crystal & space group & case & theory & remark & Al defect formation energy (reference: elemental bulk Al) [eV] \\
\hline
NbC & Fm$\bar{3}$m & interstitial Al atom & RPBE on r2SCAN geometries & not checked against measurements; the ideal crystal is unstable in this method & 6.74 \\